DFT results

bare Mo(110), surface Mo atom (bonded to 10 Mo, and to 2 Si of the adsorbate; 0.2 Å above the adsorbate-free surface's top heavy atom) beside the adsorbed product of the step Si2H6 → SiH3* + SiH3*, coverage 0.89 per nm² | PBEsol ΔSCF on r2SCAN+rVV10 geometries (remark: its lab check passed, but had no case like this; the product may have lower forms) | Mo 3d5/2 BE (vs. E_F, one-point calibration to experiment) 227.70 eV | E_B(Mo 3d5/2) − E_B(substrate Mo 3d5/2) -0.20 eV